ordered In0.6Ga0.2Al0.2P (space group R3m, rhombohedral) was studied in r²SCAN, where its hole conductivity effective mass (directional harmonic mean) equals 0.230 m₀.
Within LDA, Fe<sub>2</sub>Th (space group #227) is found to have a density of electronic states g(E) within roughly 0.4 eV on either side of the Fermi level of 1.420 states/eV per atom, a spin polarisation of the electronic states near the Fermi level of -48.46 % and a largest atomic spin magnetic moment of 1.732 μ_B.
α-CTa2 (space group P-3m1) was studied in GGA-PBE (remark: doubtful: it includes the strain energy of another functional's geometry), where its formation energy per atom equals -0.64 eV per atom. Experiment gives it a formation enthalpy of -51 kcal/mol (298 K).
the (100) InSc<sub>3</sub>N<sub>4</sub> surface (space group #139) (9.0 Å film) was studied in GGA-PBEsol, where its surface energy γ equals 1.16 J/m2.